Calculated properties

At the r²SCAN+D3(BJ)-ATM level, lithium calcium aluminum oxide (LiCa₂AlO₄) [I4̄2m] shows a reciprocal of the direction-averaged inverse hole effective mass of 6.391 m_e.